DFT results

Within GGA-PBEsol, NaYBi in I4/mmm is found to have a ΔH_f of -0.5 eV atom⁻¹.
The (100) surface of NaAlGe in P4/nmm (10.4 Å film) was studied in GGA-PBE, where its DOS near E_F (about ±0.2 eV) equals 0.179 states/eV per atom.
Within PBE+D3(BJ), LaYC2I2 in Cm is found to have a lattice parameter along the a axis of 7.387 Å, a unit-cell edge length b of 3.973 Å, a c of 10.57 Å, a D_calc of 5.423 g cm⁻³, a mean nearest-neighbour distance of 2.301 Å and a β angle of the conventional unit cell of 93.56 °.
Experimentally, bulk GaP (cubic, F-43m) has a band gap of 2.26 eV (300 K). Within PBE0@PBE, a zinc-blende gallium phosphide(110) slab (15.6-Å-thick slab) is found to have a calculated band-gap energy of 2.5 eV.